1. AlIn6P4As3 (space group R3m): LDA (remark: doubtful: it includes the strain energy of another functional's geometry) formation energy per atom -0.2 eV atom⁻¹
2. Y2Se3 (yttrium(III) selenide) (space group R-3c): PET-MAD-S 1.6 (machine-learned potential) formation energy per atom -2.2 eV atom⁻¹
3. Zn4SSe2Te (space group R3m): r2SCAN formation energy per atom -0.5 eV atom⁻¹
4. ScHf2B6 (space group P6/mmm): mBEEF formation energy per atom -1.0 eV atom⁻¹
5. LaAgZn2 (space group R-3m): WC (remark: doubtful: it includes the strain energy of another functional's geometry) formation energy per atom -0.2 eV atom⁻¹
6. RuHf3 (space group Immm): SevenNet-l3i5 (machine-learned potential) formation energy per atom -0.3 eV atom⁻¹
7. Cd3ZnBe2Te6 (space group P1): r2SCAN formation energy per atom -0.5 eV atom⁻¹
8. ScTlF6 (space group R-3): rMS-RPBEl (remark: doubtful: it includes the strain energy of another functional's geometry) formation energy per atom -2.7 eV atom⁻¹
9. Mo3FeLa2C4 (space group C222): MACE-MPA-0 (machine-learned potential) formation energy per atom 0.0 eV atom⁻¹
10. Au2InSn2Sb (space group P-4m2): PBEsol formation energy per atom -0.1 eV atom⁻¹
11. PtCuAg2 (space group P4mm): PBEsol+SOC (remark: doubtful: it includes the strain energy of another functional's geometry) formation energy per atom 0.0 eV atom⁻¹
12. full-Heusler AuBa2Sb: r2SCAN formation energy per atom -1.1 eV atom⁻¹
13. Al4P3As (space group Pmm2): PET-OMat-S (machine-learned potential) formation energy per atom -0.6 eV atom⁻¹
14. V2CrS6 (space group P-31m): rVV10 formation energy per atom -0.9 eV atom⁻¹
15. Ti3Ta2Zr (space group P4/mmm): revTPSS formation energy per atom 0.1 eV atom⁻¹
16. Ni2TiSi (space group Fm-3m): r2SCAN+rVV10 formation energy per atom -0.7 eV atom⁻¹
17. Hg7Se5Te2 (space group R-3m): PBEsol formation energy per atom -0.1 eV atom⁻¹
18. Al3AgPtRu (space group Amm2): BEEF-vdW formation energy per atom -0.4 eV atom⁻¹
19. Ga3AuPt2Mg3 (space group P-62m): PBEsol formation energy per atom -0.6 eV atom⁻¹
20. ZrY2O5 (space group Cmcm): optB86b-vdW (remark: doubtful: it includes the strain energy of another functional's geometry) formation energy per atom -3.7 eV atom⁻¹
21. GaAl6P7 (space group R3m): PET-OMat-S (machine-learned potential) formation energy per atom -0.6 eV atom⁻¹
22. GaNb4SiN2 (space group P-6m2): MS2 (remark: doubtful: it includes the strain energy of another functional's geometry) formation energy per atom -0.7 eV atom⁻¹
23. Pt4NbTa7 (space group I4mm): PBEsol formation energy per atom -0.4 eV atom⁻¹
24. PdKRbH2 (space group I4mm): r2SCAN formation energy per atom -0.3 eV atom⁻¹